## FeCrO3 (R3c)
r2SCAN+U results
ΔH_f: -2.03 eV/atom